silicon-I, substitutional nitrogen complexed with substitutional aluminum, charge state 0, C_3v symmetry by RPBE at r2SCAN's lattice → mean N–Si distance over 3 neighbors of the defect N atom in a 64-site cell with one k-point 1.990 angstrom, defect bond length d_Al-N from a single-k-point calculation in the 64-site supercell 2.121 angstrom